We ran LDA on Rb2CdCl2Br2 (I4/mmm) (remark: without LO-TO splitting) and found that its highest Γ-point phonon frequency is 268 cm⁻¹.

When the (001) face of Co8In (I4/mmm) (5.3 Å thick film) is calculated with r²SCAN, the γ_surf is 2.09 J/m2.

We ran r²SCAN on the (100) surface of ZrPd5Ag2 (I4/mmm) (8.1 Å film) and found that its γ_surf is 1.60 J/m2.

When a substitutional Al impurity at the Zn site in La2ZnN2 (I4/mmm) (substitution level 1/5) is calculated with BEEF-vdW, the average DOS within approximately ±0.4 eV of the Fermi level is 0.308 states/eV per atom.

We ran MS-PBEl on a substitutional Sn impurity at the Bi site (site 1 of 4) in Bi3O5 (P-1) (substitution level 1/12) and found that its calculated max. energy gap near EF is 0.904 eV and its calculated HOMO-LUMO energy gap ΔEHL is 0.324 eV.

We ran r2SCAN+D4 on the (001) face of LaGa3 (C2/m) (13.9 Å thick film) and found that its work function φ is 3.88 eV.

When the (110) face of KTlCl2 (Fm-3m) (5.3 Å thick film) is calculated with r²SCAN, the E_vac − E_VBM is 5.95 eV.

When ordered Hf0.25Zr0.25Ti0.5N (P4mm) is calculated with LDA, the average DOS within approximately ±0.2 eV of the Fermi level is 0.399 states/eV per atom.

We ran r2SCAN+SOC on a neutral missing Sr atom (next to 4 Ge, 4 Mg and 1 Si) in ordered SrMgSi0.5Ge0.5 (P4mm) (24-site supercell) and found that its average DOS within approximately ±0.4 eV of the Fermi level is 0.346 states/eV per atom.

We ran r2SCAN+rVV10 on the (11-20) face of Pd2AgCuIn (R3m) (8.7 Å thick film) (remark: doubtful: the cells may differ in a second way, such as a distortion that only some of them made, so their differences needn't come from the stated change) and found that its work function φ is 4.36 eV.

We ran r2SCAN+D3(BJ) on BiInSb2Se6 (Cm) and found that its electron effective mass m* is 0.24 m0.

When a substitutional K impurity at the Ba site (10-fold site) in BaIrO3 (C2/c) (substitution level 1/6) is calculated with r2SCAN+rVV10, the ΔE_sub is 3.26 eV.

When TiWRu6Al4 (Pmmm) is calculated with r²SCAN, the mean atomic volume is 13.8 Å^3/atom.

We ran HSE on the (010) face of La5FeAg2 (Pbam) (6.1 Å thick film) (remark: doubtful) and found that its average DOS within approximately ±0.2 eV of the Fermi level is 0.800 states/eV per atom.

We ran r2SCAN+rVV10 on V substituting for Ni (8-fold site) in Ni5Si3 (P63/mcm) (1 in 20) and found that its average DOS within approximately ±0.4 eV of the Fermi level is 0.366 states/eV per atom.

We ran r2SCAN+SOC on a substitutional Pt impurity at the Rh site in Ir4Rh (C2/m) (substitution level 1/6) (remark: doubtful: it includes the strain energy of another functional's geometry) and found that its ΔE_sub is 0.39 eV.